DFT results

crystal & symmetry & system & functional & remark & result & experiment \\
\hline
Co2Si & Pnnm & on the lattice of Pd2Si & r²SCAN & - & average DOS within approximately ±0.4 eV of the Fermi level 0.828 states/eV per atom; spin polarization around the Fermi energy -56.61 %; maximum spin magnetic moment on a single atom 1.556 μ_B & - \\
monoclinic Zr$_{2}$TiMoSe$_{8}$ & #10 & - & LDA & - & average DOS within approximately ±0.4 eV of the Fermi level 0.478 states/eV per atom & - \\
orthorhombic ordered NiSi$_{0.25}$Ge$_{0.75}$ & #31 & ε_[001] = +2%, uniaxial & GGA-PBEsol & - & average DOS within approximately ±0.4 eV of the Fermi level 0.299 states/eV per atom & - \\
orthorhombic Ti$_{2}$TaVS$_{8}$ & #35 & +1.5% (100) biaxial strain, out-of-plane dimension fixed & GGA-PBE & - & average DOS within approximately ±0.4 eV of the Fermi level 0.444 states/eV per atom; spin polarization around the Fermi energy 46.80 %; maximum spin magnetic moment on a single atom 1.533 μ_B & - \\
tetragonal Ca$_{4}$Al$_{2}$Mn$_{2}$O$_{11}$ & #123 & - & GGA-PBE & not the ground state & average DOS within approximately ±0.4 eV of the Fermi level 0.058 states/eV per atom; spin polarization around the Fermi energy 69.72 %; maximum spin magnetic moment on a single atom 2.259 μ_B & - \\
CsW2O6 & Fd-3m & - & LDA & doubtful & average DOS within approximately ±0.4 eV of the Fermi level 0.505 states/eV per atom & - \\
hexagonal W$_{5}$Ge$_{3}$ & #193 & +2.25% equibiaxial strain in (0001) & r²SCAN & - & average DOS within approximately ±0.4 eV of the Fermi level 0.689 states/eV per atom & - \\
RuCo2NiSi8 & Pmmm & - & r²SCAN & - & average DOS within approximately ±0.4 eV of the Fermi level 0.309 states/eV per atom & - \\
MnPt & P4/mmm & +2% biaxial strain in the (001) plane & RPBE & doubtful: the run may have ended in a false, metastable or unconverged electronic or spin state & average DOS within approximately ±0.4 eV of the Fermi level 0.502 states/eV per atom; maximum spin magnetic moment on a single atom 3.511 μ_B & unstrained MnPt (tetragonal, P4/mmm): ordered moment 4.3 μB (for Mn, 290 K) \\
orthorhombic Hf$_{2}$SnNbO$_{8}$ & #38 & - & GGA-PBE & doubtful & average DOS within approximately ±0.4 eV of the Fermi level 0.220 states/eV per atom & - \\
Ni2Si & Pnma & - & r²SCAN & - & average DOS within approximately ±0.4 eV of the Fermi level 0.397 states/eV per atom & - \\
hexagonal Lu$_{2}$Ni$_{12}$P$_{7}$ & #174 & +3% equibiaxial strain in (0001) & optB88-vdW & - & average DOS within approximately ±0.4 eV of the Fermi level 0.553 states/eV per atom & - \\
Zr2WSiO8 & R3m & +2.25% uniaxial strain along [0001] & WC & doubtful: the average over energy may be far from the value at the Fermi level itself, and can even change the other way & average DOS within approximately ±0.4 eV of the Fermi level 0.316 states/eV per atom & - \\
monoclinic Hf$_{5}$NbN$_{6}$ & #12 & ε_[100] = -1%, uniaxial & GGA-PBEsol & - & average DOS within approximately ±0.4 eV of the Fermi level 0.313 states/eV per atom; strain energy 1.522 meV/atom; uniaxial stress (+ tensile, − compressive) -4.399 GPa & - \\
C36 NbCo$_{2}$ & #194 & pressure: 20 GPa & GGA-PBEsol & - & average DOS within approximately ±0.4 eV of the Fermi level 1.372 states/eV per atom & - \\
YBa2Cu3O7 & Pmmm & - & LDA & - & average DOS within approximately ±0.4 eV of the Fermi level 0.348 states/eV per atom & - \\
trigonal NbSiC$_{2}$ & #156 & P3m1 ordering, 38% unlike pairs & LDA & - & average DOS within approximately ±0.4 eV of the Fermi level 0.376 states/eV per atom & - \\
B2NP & P3m1 & - & PW91 & - & average DOS within approximately ±0.4 eV of the Fermi level 0.030 states/eV per atom & - \\
CoNi4Si10 & I4/mmm & +2% biaxial strain in the (001) plane, other dimensions held & LDA & - & average DOS within approximately ±0.4 eV of the Fermi level 0.270 states/eV per atom & - \\
BiNbTe4 & P21/m & - & GGA-PBEsol & - & average DOS within approximately ±0.4 eV of the Fermi level 0.595 states/eV per atom & - \\
hexagonal NaO & #194 & - & GGA-PBE & doubtful & average DOS within approximately ±0.4 eV of the Fermi level 1.792 states/eV per atom & - \\
Au4In5Ga3 & P-43m & - & LDA & - & average DOS within approximately ±0.4 eV of the Fermi level 0.327 states/eV per atom & - \\
Ba2CaNb3O9 & Cmmm & +2% uniaxial strain along [100] & r2SCAN+SOC & - & average DOS within approximately ±0.4 eV of the Fermi level 0.241 states/eV per atom & - \\
trigonal Sn$_{6}$C & #163 & - & rev-vdW-DF2 & doubtful & average DOS within approximately ±0.4 eV of the Fermi level 0.518 states/eV per atom & - \\
trigonal Sn$_{2}$GePb$_{5}$ & #156 & - & r²SCAN & - & average DOS within approximately ±0.4 eV of the Fermi level 0.244 states/eV per atom & - \\
tetragonal MnFe$_{2}$CoNi$_{8}$ & #99 & - & r²SCAN & - & average DOS within approximately ±0.4 eV of the Fermi level 0.589 states/eV per atom; spin polarization around the Fermi energy -49.65 %; maximum spin magnetic moment on a single atom 3.655 μ_B & - \\
trigonal Ga$_{3}$B$_{3}$N$_{5}$As & #156 & - & rev-vdW-DF2 & - & average DOS within approximately ±0.4 eV of the Fermi level 0.127 states/eV per atom & - \\
hexagonal HfCo$_{6}$Ge$_{4}$Si$_{2}$ & #187 & +2% (11$\bar{2}$0) biaxial strain, out-of-plane dimension fixed & r²SCAN & - & average DOS within approximately ±0.4 eV of the Fermi level 0.594 states/eV per atom; strain energy 15.23 meV/atom; mean in-plane normal stress in the tension-positive convention 9.448 GPa & - \\
thiospinel CuIr2S4 & Fd-3m & -4.5% biaxial strain in the (001) plane, other dimensions held & GGA-PBEsol & doubtful & average DOS within approximately ±0.4 eV of the Fermi level 0.443 states/eV per atom & - \\
tetragonal InLiO & #123 & - & LDA & - & average DOS within approximately ±0.4 eV of the Fermi level 0.157 states/eV per atom & - \\
V4C3Si & P63/mmc & - & r²SCAN & - & average DOS within approximately ±0.4 eV of the Fermi level 0.575 states/eV per atom; isotropic shear modulus μ (Hill approximation) 158.6 GPa; E$_{Hill}$ 393.8 GPa; c$_{11}$ 445.4 GPa; c$_{12}$ 158.3 GPa; c$_{13}$ 165.6 GPa & - \\
monoclinic SbGaPAs & #6 & - & optB88-vdW & - & average DOS within approximately ±0.4 eV of the Fermi level 0.202 states/eV per atom & - \\